Computed values

RPBE//rev-vdW-DF2 predicts that the decomposition of surface-bound CH3CH2I to surface-bound C2H5 and I on Ru(0001) with 5.9 coadsorbed CH3 per nm² (slab cell with a surface area of 1.02 nm²) (remark: any barrier to entering the layer is left out) has an energy of the transition state relative to the gas-phase reactant of 0.26 eV.
rev-vdW-DF2 gives the reaction Rh(EtCp)(chd)* → Rh(cyclo[CH2CHCHCHCHCH])(EtCp)* + H* on Rh(111) precovered with 10.2 H per nm² (1.57 nm² cell, chd: 1,3-cyclohexadiene) (remark: this method missed its lab check on clean surfaces' barriers; any barrier to entering the layer is left out) an energy of the transition state relative to the gas-phase reactant of -0.58 eV.
optB88-vdW//rev-vdW-DF2 predicts that the decomposition of surface-bound CH3CH2I to surface-bound C2H5 and I on Mo(110) with 1.8 coadsorbed CH2CHCHCH2 per nm² (slab cell with a surface area of 1.12 nm²) (remark: the same calculation in rev-vdW-DF2 missed its lab check on clean surfaces' barriers; the layer has a lower arrangement that the search missed; any barrier to entering the layer is left out; the saddle is mainly another motion than the bond's breaking; further bonds break past the saddle) has an energy of the transition state relative to the gas-phase reactant of -1.13 eV.
rev-vdW-DF2 gives the reaction CH3OH* → CH2OH* + H* on Ir(211) precovered with 1.6 (EtCp) per nm² (1.82 nm² cell) (remark: this method missed its lab check on clean surfaces' barriers; the barrier may be too high, as the path starts above the reactants' lowest state; any barrier to entering the layer is left out) an energy of the transition state relative to the gas-phase reactant of -0.27 eV.